Formula  Theory  Remark  Activation energy for adatom exchange with a surface atom [eV]
a single Ti adatom on Cu(110)  RPBE  the same calculation in r2SCAN+rVV10 missed its lab check on barriers; the adatom is metastable, as it's lower once it enters or rearranges the surface  0.183